Computed values

crystal; space group; system; theory; remark; result
(110) NiTaO₄ surface; I4₁md; t_film = 4.6 Å; HSE06; -; "average nearest-neighbor distance ⟨dNN⟩ 1.864 Å; film thickness t from the outermost nuclear positions 4.261 Å; minimum atomic pair distance r_min 1.849 Å"
HgZnSSe; Pm; (010) surface, 10.1 Å film; HSE06; -; "average nearest-neighbor distance ⟨dNN⟩ 2.402 Å; film thickness t from the outermost nuclear positions 8.411 Å; minimum atomic pair distance r_min 2.269 Å"
Ru2Si; C2/m; (100) surface, 9.7 Å film; PBEsol; -; "average nearest-neighbor distance ⟨dNN⟩ 2.389 Å; film thickness t from the outermost nuclear positions 8.848 Å; minimum atomic pair distance r_min 2.343 Å"
Bi₂Se₃ (bismuth(III) selenide); R3̄c; (0001) surface, t_film = 13.0 Å; HSE06; -; "average nearest-neighbor distance ⟨dNN⟩ 2.800 Å; film thickness t from the outermost nuclear positions 11.41 Å; minimum atomic pair distance r_min 2.680 Å"
(110) LaPdIn₄ surface; Cmcm; t_film = 8.8 Å; r²SCAN; -; "average nearest-neighbor distance ⟨dNN⟩ 2.850 Å; film thickness t from the outermost nuclear positions 8.049 Å; minimum atomic pair distance r_min 2.682 Å"
(101̄0) ScAg₂InO₄ surface; P3̄m1; t_film = 5.6 Å; HSE06; -; "average nearest-neighbor distance ⟨dNN⟩ 2.050 Å; film thickness t from the outermost nuclear positions 4.728 Å; minimum atomic pair distance r_min 2.003 Å"
(110) Cs₂InCrI₆ surface; Fm3̄m; t_film = 16.6 Å; HSE06; not the ground state; "average nearest-neighbor distance ⟨dNN⟩ 3.055 Å; film thickness t from the outermost nuclear positions 16.30 Å; minimum atomic pair distance r_min 2.693 Å"
(001) W₂Mo₁₃ surface; P1̄; t_film = 12.8 Å; r²SCAN; doubtful: a label or description may not fit the structure that was computed; "average nearest-neighbor distance ⟨dNN⟩ 2.621 Å; film thickness t from the outermost nuclear positions 11.99 Å; minimum atomic pair distance r_min 2.532 Å"
(100) NaO₂Cl surface; C2/c; t_film = 5.8 Å; HSE06; -; "average nearest-neighbor distance ⟨dNN⟩ 1.745 Å; film thickness t from the outermost nuclear positions 4.268 Å; minimum atomic pair distance r_min 1.547 Å"
HfTiV2O8; -; (100) film, about 10 Å thick (on the ordered crystal's own axes), with Se for the outermost O; PBEsol; -; "average nearest-neighbor distance ⟨dNN⟩ 1.971 Å; thickness between the outermost atoms 10.88 Å; separation between a replacement atom and the closest atom in the rest of the thin film 2.544 Å"
NbIr; -; (001) surface slab, approx. thickness 10 Å, Hf instead of the outermost Nb; PBEsol; -; "average nearest-neighbor distance ⟨dNN⟩ 2.716 Å; thickness between the outermost atoms 7.573 Å; separation between a replacement atom and the closest atom in the rest of the thin film 2.719 Å"
HfNi7As2; I4/mmm; (100) surface, 5.6 Å film; r²SCAN; -; "average nearest-neighbor distance ⟨dNN⟩ 2.358 Å; film thickness t from the outermost nuclear positions 3.956 Å; minimum atomic pair distance r_min 2.262 Å"
(101̄1) V₂Mo₃ surface; R3̄m; t_film = 3.6 Å; r²SCAN; -; "average nearest-neighbor distance ⟨dNN⟩ 2.344 Å; film thickness t from the outermost nuclear positions 2.354 Å; minimum atomic pair distance r_min 2.291 Å"
IrRh4; I4/m; (110) surface, 8.5 Å film; r²SCAN; -; "average nearest-neighbor distance ⟨dNN⟩ 2.603 Å; film thickness t from the outermost nuclear positions 7.406 Å; minimum atomic pair distance r_min 2.577 Å"
(001) inverse perovskite Sr₃GeO surface; Pnma; t_film = 10.6 Å; PBEsol; -; "average nearest-neighbor distance ⟨dNN⟩ 2.616 Å; film thickness t from the outermost nuclear positions 9.636 Å; minimum atomic pair distance r_min 2.414 Å"
(001) ordered Ga₀.₅Al₀.₅P surface; P2/m; t_film = 19.4 Å; HSE06; -; "average nearest-neighbor distance ⟨dNN⟩ 2.316 Å; film thickness t from the outermost nuclear positions 18.14 Å; minimum atomic pair distance r_min 2.194 Å"
(112̄0) PbCdSnS₃ surface; P3m1; t_film = 8.1 Å; HSE06; -; "average nearest-neighbor distance ⟨dNN⟩ 2.591 Å; film thickness t from the outermost nuclear positions 7.022 Å; minimum atomic pair distance r_min 2.518 Å"
DyTiGe; -; (001) surface slab, approx. thickness 8 Å, Sc instead of the outermost Dy; PBEsol; -; "average nearest-neighbor distance ⟨dNN⟩ 2.798 Å; thickness between the outermost atoms 4.673 Å; separation between a replacement atom and the closest atom in the rest of the thin film 2.872 Å"
(112̄0) ZrAuGa surface; P6̄m2; t_film = 8.7 Å; r²SCAN; -; "average nearest-neighbor distance ⟨dNN⟩ 2.648 Å; film thickness t from the outermost nuclear positions 6.793 Å; minimum atomic pair distance r_min 2.491 Å"
(101̄0) Hf₃PtAl₃Ge₂ surface; P6̄2m; t_film = 11.7 Å; r²SCAN; -; "average nearest-neighbor distance ⟨dNN⟩ 2.629 Å; film thickness t from the outermost nuclear positions 10.14 Å; minimum atomic pair distance r_min 2.500 Å"
ThBrCl; P21/m; sheet, 1 layer; r2SCAN+D3(BJ); -; "average nearest-neighbor distance ⟨dNN⟩ 2.938 Å; thickness between the outermost atoms 4.354 Å; lattice parameter along the a axis 3.629 Å; unit cell dimension b 6.297 Å"
LaPd4Ge2; P42/mnm; (001) surface, 3.9 Å film; r²SCAN; -; "average nearest-neighbor distance ⟨dNN⟩ 2.507 Å; film thickness t from the outermost nuclear positions 2.444 Å; minimum atomic pair distance r_min 2.427 Å"
ScTi2PtN; I4/mcm; (100) surface, 8.5 Å film; r²SCAN; -; "average nearest-neighbor distance ⟨dNN⟩ 2.175 Å; film thickness t from the outermost nuclear positions 7.449 Å; minimum atomic pair distance r_min 1.966 Å"
Fe3Ni2; Pmna; (100) surface, 4.0 Å film; PBEsol; -; "average nearest-neighbor distance ⟨dNN⟩ 2.358 Å; film thickness t from the outermost nuclear positions 2.413 Å; minimum atomic pair distance r_min 2.353 Å"
Ti5S4; I4/m; (110) surface, 19.7 Å film; r²SCAN; -; "average nearest-neighbor distance ⟨dNN⟩ 2.463 Å; film thickness t from the outermost nuclear positions 17.54 Å; minimum atomic pair distance r_min 2.438 Å"
(101̄0) In₃PAs₂ surface; P3̄m1; t_film = 13.7 Å; r²SCAN; -; "average nearest-neighbor distance ⟨dNN⟩ 2.666 Å; film thickness t from the outermost nuclear positions 12.96 Å; minimum atomic pair distance r_min 2.599 Å"
In₄NP₃; -; (112̄0) surface slab, approx. thickness 10 Å, As instead of the outermost P; PBEsol; -; "average nearest-neighbor distance ⟨dNN⟩ 2.383 Å; thickness between the outermost atoms 9.081 Å; separation between a replacement atom and the closest atom in the rest of the thin film 2.557 Å"
(101) Sc₂TiZn₃ surface; P4/mmm; t_film = 12.3 Å; r²SCAN; -; "average nearest-neighbor distance ⟨dNN⟩ 2.758 Å; film thickness t from the outermost nuclear positions 11.64 Å; minimum atomic pair distance r_min 2.621 Å"
(001) LaNiGe₂ surface; Pnma; t_film = 10.5 Å; r²SCAN; -; "average nearest-neighbor distance ⟨dNN⟩ 2.527 Å; film thickness t from the outermost nuclear positions 8.937 Å; minimum atomic pair distance r_min 2.253 Å"
Ti5MnRh4; P4/mmm; (101) surface, 8.7 Å film; PBEsol; -; "average nearest-neighbor distance ⟨dNN⟩ 2.504 Å; film thickness t from the outermost nuclear positions 7.988 Å; minimum atomic pair distance r_min 2.288 Å"
(110) Zr₄PdAu surface; P4/mmm; t_film = 7.0 Å; r²SCAN; -; "average nearest-neighbor distance ⟨dNN⟩ 2.849 Å; film thickness t from the outermost nuclear positions 4.562 Å; minimum atomic pair distance r_min 2.807 Å"
(100) AuGaSe₂ surface; Pna2₁; t_film = 10.1 Å; PBEsol; -; "average nearest-neighbor distance ⟨dNN⟩ 2.445 Å; film thickness t from the outermost nuclear positions 7.775 Å; minimum atomic pair distance r_min 2.377 Å"